tau-Ni<sub>21</sub>Sc<sub>2</sub>B<sub>6</sub> by r2SCAN meta-GGA → density 8.04 g/cc, signed distance to the hull of all other phases (positive above) -12 meV atom⁻¹, cohesion energy 5.29 eV/atom, N(E<sub>F</sub>) 0.51 per eV per atom
InRhDy (space group P-62m) by r2SCAN meta-GGA → K<sub>0</sub> 109 GPa